Simulation summary

Formula  Space group  System  Functional  Remark  Result
Ga<sub>2</sub>RhSc<sub>3</sub>  P4/mmm, no. 123  -  r2SCAN+SOC  -  density of states within about 0.4 eV of the Fermi level 0.454 states/eV per atom
ordered Mg<sub>0.4</sub>Cd<sub>0.6</sub>S  Imm2, no. 44  -  r2SCAN+D4  -  volume 24.0 Å³ per atom
Ga<sub>5</sub>RuHf  P4/mmm, no. 123  C<sub>i</sub><sup>0</sup>, 28-atom cell, from the pure elements  r2SCAN  -  formation energy 1.43 eV
Rb<sub>2</sub>TeAt<sub>6</sub>  I4/m, no. 87  -  PET-MAD-S 1.6+D3(BJ) (machine-learned potential)  -  formation energy -0.95 eV per atom
(10-10)-oriented Al<sub>3</sub>PtNb<sub>2</sub> surface  P6<sub>3</sub>/mmc, no. 194  9.0 Å film  r2SCAN+SOC  -  work function 3.98 eV
AlCrTaC  -  (10-10)-cut slab, about 8 Å thick (on the ordered crystal's own axes), with Zr for the outermost Al  HISS  -  magnetic moment 0.52 μB per atom
ZnPdLaGe<sub>2</sub>  I-4m2, no. 119  -  MS-PBEl  -  density of states within about 0.2 eV of the Fermi level 0.246 states/eV per atom
ZnBeGe<sub>2</sub>N<sub>4</sub>  Ama2, no. 40  -  LDA  doubtful: it includes the strain energy of another functional's geometry  formation energy -0.60 eV per atom
(010)-oriented Li<sub>3</sub>SbNi<sub>2</sub>O<sub>6</sub> surface  C2/m, no. 12  4.5 Å film  HISS  -  calculated band gap 4.29 eV
GaAl2N2As  P1  neutral Cu interstitial, 24-atom cell, from the pure elements  HSE06  doubtful: it includes the strain energy of another functional's geometry  formation energy 2.28 eV
SnTi<sub>3</sub>  Pm-3m, no. 221  Ce<sub>Ti</sub>, 1 in 24  PBEsol  -  substitution energy 0.49 eV
Al<sub>8</sub>Si  I4/mmm, no. 139  -  PET-OMat-S (machine-learned potential)  -  shear modulus (Hill average) 25.33 GPa; Young's modulus (Hill average) 68.49 GPa; elastic constant C11 113.6 GPa; elastic constant C12 57.66 GPa; elastic constant C13 60.55 GPa; elastic constant C33 110.0 GPa
Al<sub>3</sub>GaP<sub>3</sub>As  Amm2, no. 38  P<sub>Al</sub><sup>0</sup> (next to 1 As and 3 P), 32-atom cell, from the pure elements  PBEsol+D3(BJ)  doubtful: it includes the strain energy of another functional's geometry  formation energy 2.76 eV
(110)-oriented NiMo<sub>4</sub>Ta<sub>5</sub> surface  P4/mmm, no. 123  9.0 Å film  HSE12s  -  density of states within about 0.2 eV of the Fermi level 0.577 states/eV per atom
ZnCo<sub>4</sub>Hf<sub>5</sub>  P4/mmm, no. 123  -  r2SCAN  doubtful  volume 16.3 Å³ per atom
TaTi<sub>5</sub>  P-62m, no. 189  Mo<sub>Ta</sub>, 1 in 6  r2SCAN  -  substitution energy 0.21 eV
Ni<sub>2</sub>Co<sub>5</sub>Ir<sub>3</sub>  P3m1, no. 156  -  PBEsol  -  formation energy 0.09 eV per atom
SnGe<sub>11</sub>  Pmm2, no. 25  Ge<sub>i</sub><sup>0</sup>, 24-atom cell  mBEEF  -  density of states within about 0.4 eV of the Fermi level 0.255 states/eV per atom
SeS<sub>2</sub>  P1, no. 1  Te<sub>Se</sub> (site 1 of 2), 1 in 12  TM  doubtful: it includes the strain energy of another functional's geometry  substitution energy -0.09 eV
(11-20)-oriented Cu<sub>3</sub>Ni surface  P-6m2, no. 187  5.0 Å film  LDA  doubtful: it includes the strain energy of another functional's geometry  surface energy 2.80 J/m²
V<sub>2</sub>OF<sub>4</sub>  P-1, no. 2  O<sub>i</sub><sup>0</sup>, 28-atom cell  r2SCAN+D3(BJ)  -  net spin moment of the cell 14 μB; largest spin moment on one atom 1.681 μB
(110)-oriented full-Heusler SnPd<sub>2</sub>Hf surface  -  6.9 Å film  optB88-vdW  -  work function 4.46 eV
ZnAuPd<sub>2</sub>  P4/mmm, no. 123  -  SG4  -  density of states within about 0.4 eV of the Fermi level 0.300 states/eV per atom
B<sub>13</sub>C<sub>2</sub>  R-3m, no. 166  N<sub>B</sub> (next to 6 B), 7.69% N  LDA  -  density of states within about 0.4 eV of the Fermi level 0.072 states/eV per atom
AgY<sub>2</sub>Ge<sub>2</sub>  P4/mbm, no. 127  Ag<sub>Y</sub><sup>0</sup>, 30-atom cell, from the pure elements  HSE06  doubtful: it includes the strain energy of another functional's geometry  formation energy 3.15 eV
MoWGeSi<sub>3</sub>  P4/mmm, no. 123  -  HISS  -  density of states within about 0.4 eV of the Fermi level 0.065 states/eV per atom
Mg2Al3GaO8  R-3m  -  GW (G₀W₀@r2SCAN)  -  calculated band gap 7.41 eV
Ca3Pt4Zn7  P-1  Ta substituting for Ca (18-fold site), 1 in 6  r2SCAN  -  mean distance from the doped site to its 18 nearest neighbours 3.250 Å; change in volume per atom -1.822 %
Zr2N2AtI  C2/c  -  HSE06+D3  -  energy of mixing from ZrNAt and ZrNI in the Pmmn structure -0.465 meV/atom
Fe2Pt2PdNi3  C2/m  -  HSE06  -  calculated band gap 0.00 eV
(110)-oriented Al<sub>2</sub>NiRh surface  Fm-3m, no. 225  4.1 Å film  HSE06  -  calculated band gap 0.00 eV
Zr6RuIn  R-3  (10-10) surface, 11.7 Å film  PBEsol  -  density of states within about 0.2 eV of the Fermi level 1.169 states/eV per atom